Crystal  Symmetry  Case  Functional  Remark  Result
CoRu2Sc3  P4/mmm, no. 123  -  DFT-PBEsol  without LO-TO splitting  top optical phonon 301 cm⁻¹
CrRuIr6  P4/mmm  Co substituting for Ir (site 1 of 2), 1 in 24  DFT-r2SCAN  -  substitution energy 0.50 eV
Ti2ScKO6  C2/c, no. 15  -  DFT-HSE06  -  calculated widest gap near the Fermi level 5.013 eV; calculated gap between filled and empty levels 5.013 eV
RuO2  P42/mnm, no. 136  neutral vacant Ru site (Va_Ru), supercell size: 24 atoms, chemical potential limit: O-rich  DFT-PBEsol  -  defect formation energy -0.54 eV